Calculated properties

crystal, space group, theory, centre of gravity of the occupied S 3p states with respect to the top of the valence band [eV]
Rb4Tl2S5, #2, r2SCAN+rVV10, -1.20